First-principles data

breakdown of Rh(CH2CHCH2)3 already adsorbed on rhodium (211) into Rh(CH2CHCH2)2* and CH2CHCH2* was studied in rev-vdW-DF2 (remark: it probably has a faster way to split; DFT didn't follow the whole path), where its stretched Rh-C bond length in the TS geometry (bond breaking) equals 2.16 Å, its imaginary frequency of the transition state (magnitude, rigid slab) equals 91 cm⁻¹, its net atomic Bader charges summed over the adsorbate in the transition state equals -0.28 e and its ΔE_ZPE‡ for the forward reaction equals 0.00 eV.